First-principles data

γ-Ti3O5 [C2/c] / spin-polarised G0W0 from HSE06 / separation between the conduction band edge and the lowest unoccupied d level in G₀W₀ starting from HSE06 0.00 eV
Ti2VO4 [Fdd2] / spin-polarised G0W0 from HSE06 / separation between the conduction band edge and the lowest unoccupied d level in G₀W₀ starting from HSE06 0.00 eV
NaFeTi3O8 [Cm] / spin-polarised G0W0 from HSE06 / separation between the conduction band edge and the lowest unoccupied d level in G₀W₀ starting from HSE06 0.00 eV
β-Mn2V2O7 [C2/m] / spin-polarised G0W0 from HSE06 / separation between the conduction band edge and the lowest unoccupied d level in G₀W₀ starting from HSE06 0.00 eV